First-principles data

When the band of the bend of OH bonded to Si (mixed with the motion of the slab's own bonds; Si-O stretch of OH bonded to Si; the higher in wavenumber of 2 such; 5 modes per cell) at the reacting site before the step O-H* + MoOCl4 → O-MoOCl3* + HCl on (101)-oriented alpha-cristobalite SiO2 with 4.9 Q3 Si-OH surface sites per nm² (1.6 nm² cell) is calculated with r²SCAN+rVV10 (remark: such values missed their lab check in r2SCAN+rVV10), the harmonic vibrational frequency (intensity-weighted average) is 965 cm⁻¹ and the harmonic wavenumber after deuteration (H → D) is 720 cm⁻¹.
When a gain peak (mostly the Ge-H stretch of GeH bonded to three Si) in the infrared difference spectrum (after less before, reacting groups only, field normal to the surface, 20 cm-1 line width) of the step SiH4(g) → SiH3* + H* (at neighbouring atoms of two dimers in one row (bare Ge and bare Ge)) on clean Si(001)-2×1 (2.4 nm² cell) is calculated with r²SCAN+rVV10 (remark: the product may have lower forms), the harmonic normal-mode frequency is 2059 cm⁻¹.
When a N_i center in beta-trisilicon tetranitride (P63/m) (charge -1, C1 symmetry, local vibrational mode: the highest of 2 found about its light atoms, in a phonon gap) is calculated with HSE06 at r²SCAN's lattice (remark: its lab check passed, but had no case like this; the structure may be metastable in r2SCAN; the defect has a further local mode, which wasn't calculated), the mode frequency (harmonic) is 835 cm⁻¹.
When a V_O-C_Al pair in alpha-aluminum(III) oxide (R-3c) (charge +3, C1 symmetry, local vibrational mode: the highest of 3) is calculated with RPBE at r²SCAN's lattice (remark: its lab check passed, but had no case like this), the mode frequency (harmonic) is 1462 cm⁻¹.